{"compound": "tetragonal BaMg3La2", "space_group": "P4/mmm", "system": "(110) face, slab thickness = 11.3 Å", "method": "PET-MAD-S 1.6 (machine-learned potential)", "surface energy γ [J/m^2]": 0.6}